DFT results

Within DFT (r2SCAN), Pb incorporated on the Tl sublattice (next to 2 At and 4 Br) in At1 Br3 Tl4 (Cmmm, #65) (substitution level 1/16) is found to have a cell parameter a of 9.700 angstrom, a unit cell dimension b of 13.60 angstrom, a c-axis lattice parameter of 4.754 angstrom, a mean dopant-site bond length (CN = 6) of 3.187 angstrom and a lattice volume change on a per-atom basis of -0.802 %.